Simulation summary

* MgRuAl [Pmmm]: HISS net spin moment 0.15 μB/atom